tetragonal ordered BaTe$_{0.5}$Se$_{0.5}$ in P4/mmm, tetragonal, superlattice with 1/1 periodicity; DFT-PBE (remark: doubtful); electron effective mass 0.38 m_e
monoclinic TiPd$_2$NiSi$_4$ in Pm, monoclinic; WC (remark: doubtful: it includes the strain energy of another functional's geometry); formation energy -0.5 eV/atom